{"compound": "CuHg2GaSe2S2", "space_group": "P1", "method": "r²SCAN+rVV10+SOC", "energy of mixing from CuHg2GaSe4 and CuHg2GaS4 in the I-4 structure [meV/atom]": 2.129}